DFT results

compound; system; functional; remark; result
Ru(0001), with a quarter layer of O in hcp hollows (2×2); "surface Ru atom (bonded to O and 9 Ru, and to Cl of the adsorbate; 1.1 Å below the adsorbate-free surface's top heavy atom; one of 2 alike) beside the adsorbed product of the step MoO2Cl2 → MoO2Cl* + Cl*, coverage 0.99 per nm²"; PBEsol ΔSCF on r²SCAN+rVV10 geometries; "its lab check passed, but had no case like this; the product may have lower forms"; "Ru 3d5/2 core-level binding energy relative to EF (calibrated against one experimental peak) 280.09 eV; Ru 3d5/2 relative binding energy (substrate line set to zero) 0.09 eV"
bare RuAl(110); "surface Ru atom (bonded to 6 Al and 4 Ru, and to S of the adsorbate; 0.1 Å above the adsorbate-free surface's top heavy atom; one of 2 alike) beside adsorbed atomic S, coverage 1.00 per nm²"; PBEsol ΔSCF on r²SCAN+rVV10 geometries; "its lab check passed, but had no case like this; its calibration, in a metal, may not carry over"; Ru 3d5/2 core-level binding energy relative to EF (calibrated against one experimental peak) 278.98 eV